When Mg$_2$Hg$_2$S$_3$Se (R3m, No. 160) is calculated with HISS, the computed energy band gap is 1.51 eV. When RbGaC$_2$O$_6$ (R$\bar{3}$, No. 148) (at the lattice parameters of RbAlC$_2$O$_6$) is calculated with DD-r2SCANH, the computed energy band gap is 8.57 eV. We ran HSE06 hybrid DFT on LiSrZnF6 (P312) (-0.75% biaxial strain in the (0001) plane) and found that its computed energy band gap is 0.00 eV. We ran r2SCAN+SOC on Ga2S2Te (Cc) (-1.5% uniaxial strain along [100]) and found that its computed energy band gap is 2.09 eV. We ran MN12-SX on 1T-niobium diselenide (P = 8 GPa) and found that its computed energy band gap is 0.00 eV. In experiments on NbSe2 (P63/mmc) at ambient pressure, the band gap is 0 eV (a metal, no gap). We ran r2SCAN meta-GGA on Pt$_2$Zn$_2$Si (P$\bar{3}$m1, No. 164) (at the lattice parameters of Pt$_2$Zn$_2$Ge) and found that its computed energy band gap is 0.00 eV. We ran N12-SX on MgGeSe2 (P-3m1) and found that its computed energy band gap is 1.36 eV. When CuCd$_2$GaSe$_4$ (I$\bar{4}$2m, No. 121) is calculated with GW (G0W0 from r2SCAN), the computed energy band gap is 0.80 eV. When YScAs$_2$O$_8$ (I$\bar{4}$m2, No. 119) is calculated with HISS, the computed energy band gap is 7.34 eV. We ran HSE06 hybrid DFT on MgZrTiO5 (Cmc21) (at 8 GPa) and found that its computed energy band gap is 5.10 eV. We ran DD-r2SCANH on Ge$_3$Se$_4$O$_2$ (P1, No. 1) (+1.2% biaxial strain parallel to (010)) and found that its computed energy band gap is 2.51 eV. We ran r2SCAN meta-GGA on LaCoNiP$_2$ (I$\bar{4}$m2, No. 119) (+1% biaxial strain parallel to (001)) and found that its computed energy band gap is 0.00 eV. When AgPbBr$_3$ (Pm, No. 6) (+1.2% biaxial strain parallel to (001)) is calculated with PBEsol+D3(BJ), the computed energy band gap is 2.08 eV. When Rb$_2$CdThSe$_4$ (P2/m, No. 10) is calculated with HSE06 hybrid DFT, the computed energy band gap is 2.33 eV. When Cd$_5$BeS$_4$Se$_2$ (Pmm2, No. 25) is calculated with r2SCAN meta-GGA, the computed energy band gap is 1.57 eV. When ZrZn$_5$Ga (P4/mmm, No. 123) is calculated with DFT (PBEsol), the computed energy band gap is 0.00 eV.